a learned potential, harmonic, on a structure that the potential relaxed and DFT didn't run on rhombohedral V3Ru5CuGe in R3m, rhombohedral, element: Ge finished: MLIP-predicted lowest ω_opt(Γ) (< 0 if imaginary) = 116 cm^-1, maximum phonon frequency at Γ from a machine-learned interatomic potential (no NAC) = 283 cm^-1, lowest vibrational wavenumber among modes that double the unit cell (machine-learned force field, negative when imaginary) = 59 cm^-1, wavenumber of the largest imaginary mode from a machine-learned force field (written as negative, 0 if absent) = 0 cm^-1, MLIP maximum phonon frequency = 324 cm^-1, average vibrational frequency calculated with a machine-learned force field = 202 cm^-1
HSE06 run on cubic Mg4P6N12Te in I-43m, cubic finished: theoretical E_g = 6.1 eV